WC gives the Pt-In compound Pt2In [I4/mmm] (at 15 GPa) (remark: doubtful: it includes the strain energy of another functional's geometry) a ΔH relative to P63/mmc of 47.96 meV atom⁻¹.